Simulation summary

Calculations on Ge2In2STe4 (space group P-3m1, trigonal) (on the lattice of Sn2In2STe4) with r²SCAN+rVV10 (remark: without LO-TO splitting) yield a top zone-centre optical mode of 188 1/cm.